- Ru(C6H6)(tmm) adsorbed on Ru(0001) precovered with 10.1 O per nm², 1.59 nm² cell, tmm: trimethylenemethane: RPBE//rev-vdW-DF2 (remark: the same calculation in rev-vdW-DF2 missed its lab check on clean surfaces) adsorption energy, with more negative values meaning stronger binding 0.53 eV, ΔE_ads relative to the clean surface (positive = weaker adsorption) 0.35 eV
- CH3CH2OH adsorbed on Mo(110) precovered with 2.3 (EtCp) per nm², 1.75 nm² cell: r2SCAN+rVV10//rev-vdW-DF2 (remark: the same calculation in rev-vdW-DF2 missed its lab check on clean surfaces) adsorption energy, with more negative values meaning stronger binding -0.55 eV
- IrCl3 adsorbed on Ir(111) precovered with 4.8 C2H5 per nm², 1.03 nm² cell: r2SCAN+rVV10//rev-vdW-DF2 (remark: the same calculation in rev-vdW-DF2 missed its lab check on clean surfaces) adsorption energy, with more negative values meaning stronger binding -4.07 eV